Computed values

- La on Mo's site in a stack of amorphous Al2O3 between Mo(110) electrodes, 0.8 Å from the electrode's outer plane at interface 1, at a site bonded to 3 Al + 10 Mo, 8.9×10¹³ per cm²: r2SCAN (remark: one site in one model; includes a wider rearrangement of the stack; only its sign was checked against measurements) shift of the electron barrier (positive if the effective work function rises) -0.44 eV
- O_i in an Pt(111)/a-SiO$_{2}$/Pt(111) stack, interface #1, 2.0 Å from the electrode's outermost atomic layer, 9.9×10¹³/cm²: PBEsol (remark: one site in one model; only its sign was checked against measurements) shift of the electron barrier (positive if the effective work function rises) 0.30 eV
- Al_N in TiN(111)/o-Hf$_{0.5}$Zr$_{0.5}$O$_{2}$/TiN(111) (O excess of 5.6 nm⁻²), at interface 1, in the electrode monolayer next to the oxide, with 6 Ti–defect bonds, 6.3×10¹³ cm⁻²: HSE06 (remark: one site in one model; the defect moves or rebonds away from this site; run without spin; only its sign was checked against measurements) shift of the electron barrier (positive if the effective work function rises) 0.05 eV
- an O vacancy in a stack of amorphous HfO2 between TiN(001) electrodes with 5.2 more O per nm², 2.1 Å from the electrode's outer plane at interface 1, at a site bonded to 1 Hf + 1 Ti, 8.6×10¹³ per cm²: PBEsol (remark: one site in one model; only its sign was checked against measurements) shift of the electron barrier (positive if the effective work function rises) -0.20 eV
- O vacancy in a stack of amorphous Ta$_{2}$O$_{5}$ sandwiched between TiN(001) electrodes, 2.1 Å from the terminating plane of the electrode at interface 1, local bonding 2 Ta + 1 Ti, density per area 8.6×10¹³ cm⁻²: r2SCAN (remark: one site in one model; the oxide holds a little charge at the Fermi level; only its sign was checked against measurements) shift of the electron barrier (positive if the effective work function rises) -0.16 eV
- V_O in TaN(001)/a-SiO$_{2}$/TaN(001) with 4.0×10¹⁴ cm⁻² extra O, site in the amorphous SiO$_{2}$ film with 2 Si bonds, 3.9 Å from the electrode's outermost plane at interface 2, 8.0×10¹³ cm⁻²: LAK (remark: one site in one model; only its sign was checked against measurements) shift of the electron barrier (positive if the effective work function rises) -0.14 eV
- Hf-site Ti in O-enriched Mo(110)/m-HfO$_{2}$(010)/Mo(110) (+5.6 O/nm²), site in the monoclinic-phase HfO$_{2}$ film with 7 O bonds, 3.2 Å from the electrode's outermost plane at interface 1, 9.4×10¹³ cm⁻²: LAK (remark: one site in one model; only its sign was checked against measurements) shift of the electron barrier (positive if the effective work function rises) 0.07 eV
- V_O in the a-SiO$_{2}$/Mo(110) stack (two Mo(110) electrodes, O excess of 1.8 nm⁻²), site in the amorphous SiO$_{2}$ film with 2 Si bonds, 3.6 Å from the electrode's outermost plane at interface 2, 8.9×10¹³ cm⁻²: LAK (remark: one site in one model; includes a wider rearrangement of the stack; another form of the defect shifts it differently; only its sign was checked against measurements) shift of the electron barrier (positive if the effective work function rises) 0.03 eV
- V_O defect in a stack of a-HfO$_{2}$ sandwiched between Pt(111) electrodes, 2.1 Å from the terminating plane of the electrode at interface 1, local bonding 2 Hf + 1 Pt, density per area 9.9×10¹³ cm⁻²: r2SCAN (remark: one site in one model; includes a wider rearrangement of the stack; only its sign was checked against measurements) shift of the electron barrier (positive if the effective work function rises) -0.28 eV
- an O vacancy in a stack of amorphous Al2O3 between Pt(111) electrodes, 2.2 Å from the electrode's outer plane at interface 2, at a site bonded to 2 Al + 1 Pt, 9.9×10¹³ per cm²: HSE06 (remark: one site in one model; another form of the defect shifts it differently; run without spin; only its sign was checked against measurements) shift of the electron barrier (positive if the effective work function rises) -0.53 eV
- interstitial O in a stack of amorphous Al2O3 between W(110) electrodes with 6.2 more O per nm², 3.3 Å inside the electrode from interface 1, 8.8×10¹³ per cm²: r2SCAN (remark: one site in one model; only its sign was checked against measurements) shift of the electron barrier (positive if the effective work function rises) 0.00 eV
- C on O's site in a stack of amorphous HfO2 and amorphous SiO2 between TiN(001) electrodes with 1.7 more O per nm², at interface 1 (electrode/amorphous HfO$_{2}$), 2.1 Å from the electrode's outer plane, bonded to 2 Hf and 1 Ti, 8.6×10¹³ per cm²: PBEsol (remark: one site in one model; includes a wider rearrangement of the stack; only its sign was checked against measurements) shift of the electron barrier (positive if the effective work function rises) -0.01 eV